Calculated properties

| crystal | space group | case | theory | remark | result |
|---|---|---|---|---|---|
| gaseous W(CO)4(py) | - | name: tetracarbonyl(pyridine)tungsten | binary-encounter-Bethe (BEB) theory on G0W0 levels//ωB97X-D3(BJ) | not checked against measurements | total electron-impact ionization cross section at 50 eV 30.1 Å²; total electron-impact ionization cross section at 70 eV 32.3 Å²; total electron-impact ionization cross section at 100 eV 31.9 Å²; total electron-impact ionization cross section at 200 eV 26.0 Å²; total electron-impact ionization cross section at 500 eV 15.6 Å²; total electron-impact ionization cross section at 1000 eV 9.55 Å² |
| intermetallic NiAl | Pm-3m | step kink (step edge ∥ [1-11]) on the (110) surface, non-reconstructed vicinal (10 7 -2), kinks 11.6 Å apart, terraces 8.5 Å wide, Al-rich kink (ΔN_Al = +0.5 vs. crystal plus terraces), averaged over Al sites with CN = 10 (cutoff 2.98 Å) | PBEsol | - | outward displacement from the bulk site (normal to the vicinal surface) 0.08 Å; mean change in its bond lengths from the bulk 0.6 % |
| gas-phase dissociative ionization e⁻ + Cu(acac)(py) → Cu(acac) + pyridine⁺ + 2 e⁻ | - | acac: acetylacetonato, py: pyridine | r2SCAN-D4//ωB97X-D3(BJ) | not checked against measurements | thermochemical threshold energy at 0 K 10.37 eV |
| H-occupied O vacancy in amorphous In-Mg oxide with In:Mg = 5:1 | - | defect charge +1, H bridging two In at 1.84 and 2.09 Å, H to nearest O 2.68 Å | r2SCAN | a learned potential made the glass; this method's wavenumbers just missed their lab check | highest harmonic wavenumber of H 1434 cm-1; Bader charge of H -0.45 e |